rhombohedral Pb2ZnSnTe4 (R-3m, #166) was studied in DFT-PBEsol, where its mean density of states in a window of roughly ±0.2 eV centred on EF equals 0.090 states/eV per atom, its polycrystalline shear modulus in the Voigt-Reuss-Hill approximation equals 13.59 GPa, its Young's modulus E in the Hill approximation equals 37.30 GPa, its elastic tensor component C11 equals 61.95 GPa, its elastic tensor component C12 equals 43.34 GPa and its elastic tensor component C13 equals 39.43 GPa.
Within AM05, HfIr (Pmma) is found to have a wavenumber of the lowest-lying optical phonon at the Brillouin zone centre (negative if imaginary) of 46.88 cm^-1.